We ran EAM (force field) on a (110)-oriented surface of Fe3Co2Al intermetallic (P4/mmm, #123) (thickness t = 5.9 Å) and found that its surface energy per unit area is 1.63 J/m2. When a (11-20)-oriented surface of indium gallium nitride (InGaN2) (R3m, #160) (thickness t = 5.1 Å) is calculated with vdW-DF-cx (remark: doubtful: it includes the strain energy of another functional's geometry), the surface energy per unit area is 1.66 J/m2.